Computed values

TiN (Fm-3m), under a constant hydrostatic pressure of 4 GPa, in tension along [100], other stresses relaxed, stress and strain counted from the hydrostatic state
functional: r2SCAN
remark: not checked against measurements; approximate; only a few wavevectors were tested
true stress at the onset of the first instability (soft phonon mode): 31.4 GPa
tensile ε_eng at instability onset: 8.2 %